We ran DFT (PBEsol) on NbTaSc2O8 in C2 and found that its bulk modulus B0 is 167 GPa.
We ran MACE-MPA-0 (machine-learned potential) on Ni4SiGe in Imma and found that its mean atomic volume is 12.0 Å^3/atom.
When Al2CuNiRu in I4mm (+1.2% [110] uniaxial strain) is calculated with r2SCAN meta-GGA, the mean transverse strain ε_trans is -0.307 %.
We ran r2SCAN+SOC on Ti3Cu4Ga2 in P-62m and found that its enthalpy of formation is -0.27 eV per atom.
When AlLaSeS in Pm is calculated with HSE06 hybrid DFT, the lattice parameter a is 4.230 angstrom, the lattice parameter b is 4.097 angstrom, the unit-cell edge length c is 5.773 angstrom, the density is 4.867 g/cc, the avg. NN distance rNN is 2.585 angstrom and the β angle of the conventional unit cell is 109.2 deg.
When NbTeSe4 in C2/c is calculated with rev-vdW-DF2, the mean atomic volume is 25.5 Å^3/atom.
When CoSi in Pnma (-1.2% biaxial strain parallel to (001)) is calculated with GFN1-xTB (tight binding) (remark: doubtful: it relaxed to a cell whose proportions differ from the given one's by over 8%), the mean atomic volume is 12.4 Å^3/atom.
When Hg3CdO4 in Pm (-2% biaxial strain parallel to (010)) is calculated with BEEF-vdW, the strain energy per atom is 5.493 meV/atom and the avg. in-plane stress (+ = tension) is -2.649 GPa.
We ran HSE06 hybrid DFT on AlW2Ta2 in I4/mmm (in the unit cell of Ta2W2Cu) and found that its lowest ω_opt(Γ) (< 0 if imaginary) is 101.8 1/cm.
We ran evGW0@r2SCAN on Al2GaAs3 in C222_1 and found that its computed energy gap is 1.89 eV.
We ran HSE06 hybrid DFT on WRb3O3F3 in R3 and found that its mean atomic volume is 19.5 Å^3/atom.
We ran DFT (PBEsol) on WMoO4 in P-42_1m and found that its bulk modulus B0 is 282 GPa.
When Al3Ru3W2 in Amm2 is calculated with r2SCAN meta-GGA (remark: doubtful), the electron-phonon mass enhancement parameter λ is 0.372 and the average distance an electron travels between collisions at 300 K is 3.563 nm.
We ran r2SCAN meta-GGA on Zn2Au3Ta in P4/mmm (in the unit cell of TaCu3Zn2) and found that its avg. NN distance rNN is 2.567 angstrom and its avg. 1NN shell distance (Au site) is 2.719 angstrom.
We ran r2SCAN meta-GGA on GeSn2 in P3m1 (+4.5% [0001] uniaxial strain, lateral dimensions fixed) and found that its lowest ω_opt(Γ) (< 0 if imaginary) is 27.02 1/cm.
When Ca4O3S in I-42m (at p = 12 GPa) is calculated with r2SCAN meta-GGA, the mean atomic volume is 15.5 Å^3/atom.
We ran HSE06 hybrid DFT on AlPtRhMn in F-43m and found that its lowest ω_opt(Γ) (< 0 if imaginary) is 161.0 1/cm.
We ran DFT (PBEsol) on NiBa2Ge in R3m and found that its electronic DOS in a window of about ±0.2 eV centered on the Fermi energy is 0.812 states/eV per atom, its average Fermi velocity is 2.706 10⁵ m/s, its shear modulus (VRH average) is 5.56 GPa, its polycrystalline Young's modulus (Hill) is 14.95 GPa, its elastic constant C11 is 42.36 GPa and its elastic constant C12 is 20.02 GPa.
We ran HSE06 hybrid DFT on KC4N3 in P-1 and found that its computed energy gap is 5.09 eV.
When Li4PbSb2 in R-3m is calculated with DFT (PBEsol), the Debye temperature from elastic wave velocities is 243.6 K.
We ran BEEF-vdW on Cu3Au-type PbPt3 and found that its lowest ω_opt(Γ) (< 0 if imaginary) is 76.10 1/cm.
We ran SevenNet-0 (machine-learned potential) on ZrBi2O5 in Cmc2_1 and found that its mean atomic volume is 17.7 Å^3/atom.
We ran HSE06 hybrid DFT on Ti2BC in Amm2 (remark: doubtful: the cell and its end members may not have kept one structure) and found that its enthalpy of mixing ΔH_mix from the Cmcm end members TiB and TiC is 161.2 meV/atom.
When InAu2Sb in Pm (-1.5% uniaxial strain along [010]) is calculated with r2SCAN meta-GGA, the lowest ω_opt(Γ) (< 0 if imaginary) is 30.85 1/cm.